Formula	Space group	Method	Bulk resistivity at room temperature [micro-ohm cm]
tetragonal Ru<sub>2</sub>AgNi	P4mm	r2SCAN meta-GGA	16.4